Task: estimate the rev-vdW-DF2 result for the reaction CNC(CH3)NC* → CH3CNC* + CN* on Rh(111) (remark: this method missed its lab check).
Answer: activation barrier from the adsorbed reactant 1.92 eV

Q: What does r2SCAN-D4//ωB97X-D3(BJ) give for H⁻ formation from gas-phase RhH by electron attachment with loss of atomic Rh (remark: not checked against measurements; a ground state's spin is unsure; an atom's spin-orbit lowering may be too small)?
A: The thermochemical threshold energy at 0 K is 2.27 eV.

Task: estimate the ωB97M-V//ωB97X-D3(BJ) result for the gas-phase ion-pair formation e⁻ + Pt(CO)2(OH2) → Pt(CO)2⁻ + H2O⁺ + e⁻ (remark: not checked against measurements).
Answer: thermochemical threshold energy at 0 K 11.74 eV

Q: What does PBE0-D3(BJ) give for gaseous Ni(PF3)3?
A: The Ni-P distance (centre to ligand) is 2.073 Å, the intrinsic atomic orbital charge on the central Ni is 0.04 e and the Bader charge on the central Ni is 0.02 e.

Q: What does RPBE on rescaled rev-vdW-DF2 geometries give for F in place of one Si atom 5.1 Å below the Si/Ti-terminated Ti5Si3(0001) surface (F relaxes off the site) (remark: the same calculation in rev-vdW-DF2 missed its lab check on pure metals; run without spin, though it may be magnetic)?
A: The substitution energy (F taken from gaseous HF minus ½ H2, Si returned to solid Si) is 2.63 eV.

Q: What does HSE06+rVV10 on r2SCAN+rVV10 geometries give for Ni single atom + V_Se(top) in free-standing 1T-HfSe2 monolayer (remark: not checked against measurements)?
A: The barrier to pass through the sheet from where it lands (from above) is 0.97 eV and the barrier to pass through the sheet from where it lands (from below) is 0.92 eV.

Q: What does hybrid DFT (HSE06) give for Ga on Mo's site in free-standing monolayer 2H-MoS2 (remark: such values missed their lab check)?
A: The transition level above valence band (+1/0) is 0.11 eV, the transition level below conduction band (+1/0) is 2.12 eV, the transition level relative to the vacuum level (+1/0) is -6.27 eV, the transition level above valence band (0/-1) is 1.33 eV, the transition level below conduction band (0/-1) is 0.89 eV and the transition level relative to the vacuum level (0/-1) is -5.04 eV.

Q: What does transition-state theory with Eckart tunneling on PW6B95-D3(BJ)//ωB97X-D3(BJ) give for gas-phase Si2H6 activation by Ir(CH2CHCH2)(CO)3 through oxidative addition to yield Ir(CH2CHCH2)(SiH3)2(CO)3 (remark: the same calculation in ωB97M-V missed its lab check on rates; part of the path wasn't followed, so the barrier may be higher; may be far slower at low pressure)?
A: The log10 of the rate constant in cm³ molecule⁻¹ s⁻¹ (100 °C, high-pressure limit) is -22.8, the log10 of the rate constant in cm³ molecule⁻¹ s⁻¹ (200 °C, high-pressure limit) is -21.0, the log10 of the rate constant in cm³ molecule⁻¹ s⁻¹ (300 °C, high-pressure limit) is -19.9 and the log10 of the rate constant in cm³ molecule⁻¹ s⁻¹ (400 °C, high-pressure limit) is -19.0.

Q: What does DD-RSH-CAM give for a Ti_i center in cubic boron monoarsenide (remark: a lower state may be missing; this method missed its lab check)?
A: The lowest stable charge is -1 e.

Task: estimate the r2SCAN + spin-orbit coupling + Boltzmann transport with a constant mean free path result for SrHg2In2 (space group I4/mmm) (DFT-r2SCAN optimised crystal structure) (remark: the same calculation in r2SCAN missed its lab check; a component's sign depends on the scattering that is assumed).
Answer: ordinary weak-field Hall coefficient at 295 K (negative if electron-like) (field along a) 2.50 ×10⁻¹⁰ m³/C, ordinary weak-field Hall coefficient at 295 K (negative if electron-like) (field along c) 0.145 ×10⁻¹⁰ m³/C and ordinary weak-field Hall coefficient at 295 K (negative if electron-like) (averaged over directions) 1.72 ×10⁻¹⁰ m³/C

Task: estimate the HSE06//r2SCAN+rVV10 result for GaN(0001), with OH on three in four of the top Ga atoms and H2O on the rest, after adsorbing 1.9 HF per nm² (1.05 nm² cell) (remark: the polar slab has an unscreened field; the starting surface has a lower form).
Answer: highest occupied level of the slab's upper half (relative to vacuum) -7.64 eV and lowest unoccupied level of the slab's upper half (relative to vacuum) -3.41 eV

Task: estimate the r2SCAN + spin-orbit coupling + Boltzmann transport with a constant mean free path result for CaPdSn2 (space group Cmcm) (r2SCAN-optimized geometry with lattice parameters a < c < b) (remark: the same calculation in r2SCAN missed its lab check; a component's sign depends on the scattering that is assumed).
Answer: ordinary weak-field Hall coefficient at 295 K (negative if electron-like) (field along a) -2.01 ×10⁻¹⁰ m³/C, ordinary weak-field Hall coefficient at 295 K (negative if electron-like) (field along b) 3.85 ×10⁻¹⁰ m³/C, ordinary weak-field Hall coefficient at 295 K (negative if electron-like) (field along c) 2.85 ×10⁻¹⁰ m³/C and ordinary weak-field Hall coefficient at 295 K (negative if electron-like) (averaged over directions) 1.56 ×10⁻¹⁰ m³/C

Task: estimate the r2SCAN-D4//ωB97X-D3(BJ) result for loss of neutral ZnCl on electron ionization of gaseous ZnCl(NSi2H6) to leave a rearranged NSi2H6⁺ cation and 2 free electrons (remark: not checked against measurements).
Answer: thermochemical threshold energy at 0 K 9.66 eV

Task: estimate the r2SCAN+rVV10//rev-vdW-DF2 result for a MeCp adlayer on the Ir(211) surface (supercell area of 1.09 nm²) (remark: not checked against measurements).
Answer: mean formation energy per adsorbate (0.9 per nm², against CH4(g) and H2(g)) 3.98 eV, mean formation energy per adsorbate (1.8 per nm², against CH4(g) and H2(g)) 4.14 eV and mean formation energy per adsorbate (2.7 per nm², against CH4(g) and H2(g)) 4.40 eV

Q: What does DFT (r2SCAN) give for an O atom (bonded to 4 In; 2.99 Å from the defect) at an O vacancy holding one H (charge +1; as H on metal; the missing O was bonded to 3 In; nearest metals In at 2.0 Å, In at 2.1 Å, In at 2.5 Å, Ga at 3.2 Å and In at 3.5 Å) in amorphous indium-gallium oxide (1:1 In:Ga) (remark: such values missed their lab check; a learned potential made the glass)?
A: The quadrupole coupling C_Q of ¹⁷O is 1.56 MHz and the field-gradient asymmetry η is 0.70.

Task: estimate the transition-state theory on optB88-vdW//r2SCAN+rVV10 result for the reaction [C5H7O2]* + Hf(OiPr)4 → OiPr* + [C5H7O2]Hf(OiPr)3* (Hf(OiPr)4 = tetraisopropoxohafnium) at a full inhibitor layer of acetylacetone (enol) (bound by Hacac → C5H7O2* + ½ H2; 2.7 per nm²) on pristine Cu(111) (at a gas pressure of 10 Pa, in a 1.48 nm² simulation cell) (remark: not checked against measurements; a product has no bond to the surface, and might desorb; an unconfirmed saddle; the product can fall back, so it assumes a further step that takes 1 s; with estimated vibrations).
Answer: log10 of the net rate per site in s⁻¹, ignoring competing reactions (150 °C) 0.9, log10 of the net rate per site in s⁻¹, ignoring competing reactions (250 °C) -2.2 and log10 of the net rate per site in s⁻¹, ignoring competing reactions (350 °C) -4.3

Q: What does a mean-field microkinetic model on rev-vdW-DF2 (worse than guessing on published processes) give for thermal ALD of CoAl on Al/Co-terminated CoAl(110) from Co(iPr-dad)2, then AlH3(N(CH3)3) (doses: 10 Pa for 2 s then 100 Pa for 10 s, with 5 s purges, iPr-dad: 1,4-diisopropyl-1,4-diazabutadiene) (remark: this model missed its lab check; the model has no sink for the precursor's carbon, so any that stays limits growth; the cycles deposit an excess of the co-reactant's metal, off the film's composition, with solid AlN favoured; the co-reactant alone keeps depositing its own metal)?
A: The net Al growth per cycle (300 °C) is 2e+06 atoms/nm², the net Co growth per cycle (300 °C) is 0.26 atoms/nm², the net Al growth per cycle (400 °C) is 1.1e+07 atoms/nm² and the net Co growth per cycle (400 °C) is 0.34 atoms/nm².

Q: What does ωB97M-V//ωB97X-D3(BJ) give for gaseous AuCl3 (name: gold trichloride)?
A: The ground-state spin multiplicity is 1.

Q: What does PBEsol ΔSCF on HSE06 geometries give for an O atom (bonded to 1 Al at 1.75 Å, 1 Ga at 1.85 Å and 1 Zn at 1.97 Å; 3.9 Å from the defect's centre; 0.2 Å into the amorphous InGa3Zn2O8 from the interface) at an O vacancy with added 2 H (charge +2; 0.9 Å into the amorphous InGa3Zn2O8 from the interface) in a stack of amorphous Al2O3 on amorphous InGa3Zn2O8 (remark: atoms' shifts narrowly missed their lab check; one small model of the interface; includes a wider rearrangement of the stack)?
A: The core-level O 1s binding-energy shift (relative to the mean line inside the amorphous InGa3Zn2O8 without the defect) is -0.17 eV, the initial-state part of the O 1s shift (relative to the mean line inside the amorphous InGa3Zn2O8 without the defect) is -0.67 eV and the final-state (screening) part of the O 1s shift (relative to the mean line inside the amorphous InGa3Zn2O8 without the defect) is 0.50 eV.

Q: What does PBEsol + dilute-defect thermodynamics give for a V_Zr center in zirconium trialuminide (Al3Zr) (space group I4/mmm) (D0_23 structure) (remark: the same calculation in r2SCAN missed its lab check on diffusion in compounds)?
A: The effective (Arrhenius) formation energy at 300 °C (stoichiometric crystal) is 1.58 eV, the effective (Arrhenius) formation energy at 300 °C (0.2 at.% excess Al) is 0.17 eV and the effective (Arrhenius) formation energy at 300 °C (0.2 at.% excess Zr) is 2.77 eV.

Q: What does optB88-vdW//r2SCAN+rVV10 give for the reaction Ti(NMe2)4 → Ti(NMe2)3* + NMe2* (Ti(NMe2)4 = tetrakis(dimethylamido)titanium) on amorphous HfO2 surface with an OH density of 6.7 nm⁻² (surface cell area 1.19 nm²) (remark: r2SCAN+rVV10 missed its lab check on barriers; a lower path may exist; includes a rearrangement of the surface; one patch of a glass that a learned potential made)?
A: The activation barrier (from the adsorbed state) is 1.02 eV.

Q: What does PBEsol ΔSCF on r2SCAN+rVV10 geometries give for an O atom (bonded to C and Hf, and to W of the surface; one of 3 alike) of intact adsorbed Hf(OMe)4 on bare W(110) surface (coverage = 0.88/nm2) (remark: not checked against measurements)?
A: The core-level O 1s binding-energy shift (relative to O bonded to C and Hf in gaseous Hf(OMe)4, after adding the adsorbate-free surface's work function) is -0.24 eV.

Task: estimate the DFT (r2SCAN) result for interstitial C at the coincidence interface of Al-terminated θ-CuAl2(001) with TiN(001) (solute coverage 1 atom per 0.72 nm², 1:4 coincidence cell, 0° rotation, TiN strained 0.3% and 0.3%) (remark: not checked against measurements; an idealized interface, with no sites tried inside the TiN).
Answer: free-surface segregation energy from an interstitial site in bulk CuAl2 (negative if bound) (solute on the CuAl2 fracture surface) -0.04 eV

Q: What does DFT (r2SCAN) give for Sb_Si at the 90° Shockley partial in elemental silicon (Si) (space group Fd-3m) (Burgers vector 1/6⟨112⟩, line along ⟨110⟩, glide plane (111), core structure: glide set, with the single-period reconstruction, one defect per 15.4 Å of line)?
A: The distance from Sb to its nearest atom (in the bulk, charge +1) is 2.56 Å and the Löwdin charge of Sb (in the bulk, charge +1) is 0.34 e.

Task: estimate the DFT (r2SCAN) result for an O atom (bonded to 3 In and 1 Zn; 3.25 Å from the defect) at an O vacancy (charge +2; the missing O was bonded to 4 In and 1 Zn; nearest metals Zn at 2.2 Å, In at 2.5 Å, In at 2.6 Å, In at 2.7 Å and In at 2.8 Å) in amorphous indium-zinc oxide (5:1 In:Zn) (remark: not checked against measurements; a learned potential made the glass; without the cell's charged background, about 0.2 eV higher per unit of positive charge; with the core hole its sign may differ).
Answer: initial-state O 1s binding-energy shift (relative to its element's mean in the defect-free film) 0.20 eV and initial-state O 1s binding-energy shift (relative to the same atom without the defect) 0.34 eV

Q: What does r2SCAN ΔSCF give for an O atom (neighbours Ga at 1.86 Å (which has 4 O), In at 2.10 Å (5 O), In at 2.15 Å (5 O)) in melt-quenched amorphous InGaZnO4 (quench rate 270 K/ps) (defect-free, melt-quenched sample 1) (remark: not checked against measurements; a learned potential made the glass)?
A: The core-level O 1s binding-energy shift (relative to its element's mean in the defect-free film) is -0.25 eV.

Task: estimate the LAK result for tetragonal yttrium dicarbide (space group I4/mmm) (remark: not checked against measurements).
Answer: product ρλ of resistivity and mean free path (constant mean free path, along a) 12.7 ×10⁻¹⁶ Ω m², product ρλ of resistivity and mean free path (constant mean free path, along c) 8.12 ×10⁻¹⁶ Ω m² and product ρλ of resistivity and mean free path (constant mean free path, averaged over directions) 10.7 ×10⁻¹⁶ Ω m²

Q: What does RPBE + transition-state theory with r2SCAN vibrations give for the Al vacancy on Al/Pt-terminated fluorite PtAl2(110) (non-reconstructed surface) (remark: the same calculation in r2SCAN missed its lab check on pure metals' adatoms; this ideal face wouldn't be stable in equilibrium)?
A: The log10 of the defect's own diffusion coefficient in cm²/s at 300 °C (along [-110]) is -9.0, the log10 of the surface mass-transport diffusivity δD in cm³/s at 100 °C (along [-110], stoichiometric crystal) is -31.1, the log10 of the surface mass-transport diffusivity δD in cm³/s at 300 °C (along [-110], stoichiometric crystal) is -23.6 and the log10 of the surface mass-transport diffusivity δD in cm³/s at 400 °C (along [-110], stoichiometric crystal) is -21.6.

Task: estimate the DFT (LDA) result for gadolinium-doped Hf0.5Zr0.5O2 in the polar Pca2_1 phase, Gd on 6.25% of cation sites with compensating V_O on 1.56% of O sites (stress-free, one Hf15Zr15Gd2O63 SQS, monodomain, 1 = long axis, 3 = polarization direction with fluorite as the nonpolar reference) (remark: not checked against measurements).
Answer: piezoelectric constant e33 -1.60 C/m², piezoelectric constant e31 -0.96 C/m², piezoelectric constant e32 -1.52 C/m², piezoelectric constant e15 -0.11 C/m² and piezoelectric constant e24 0.72 C/m²

Task: estimate the r2SCAN+rVV10 result for an adsorbed silver cluster of 6 atoms on clean InP(110) (most stable configuration found, no reaction with the surface) (remark: this method missed its lab check; a larger cell may hold a lower, longer shape).
Answer: binding energy per atom against isolated adatoms (positive if bound) 0.50 eV, energy per atom relative to the bulk metal 0.72 eV, binding energy per atom against free atoms (positive if bound) 2.45 eV, energy to split into adsorbed clusters of 4 and 2 atoms -0.20 eV and energy to split into adsorbed clusters of 3 and 3 atoms 0.47 eV

Q: What does ωB97M-V//ωB97X-D3(BJ) give for the gas-phase reaction HfI4 + Si(NH2)3 → HfI3 + SiI(NH2)3 (second reactant: a molecular model of a K centre, which is a threefold Si with an unpaired electron; surface modeled: silicon nitride) (remark: not checked against measurements; the pair has a much lower bound form, so the molecule may stay on the site instead; strong spin-orbit coupling is left out)?
A: The reaction enthalpy at 298 K is -9.8 kJ/mol, the Gibbs energy of reaction at 100 °C and 1 bar is -14.8 kJ/mol, the Gibbs energy of reaction at 200 °C and 1 bar is -16.9 kJ/mol, the Gibbs energy of reaction at 300 °C and 1 bar is -19.2 kJ/mol and the Gibbs energy of reaction at 400 °C and 1 bar is -21.5 kJ/mol.

Q: What does r2SCAN+rVV10 give for single In atom on bicrystalline freestanding monolayer h-BN, 21.8° tilt boundary, 5-7 ring structure with B-B bonds (binding site reached from above the sheet) (remark: this method missed its lab check)?
A: The height above the sheet's mid-plane is 2.51 Å.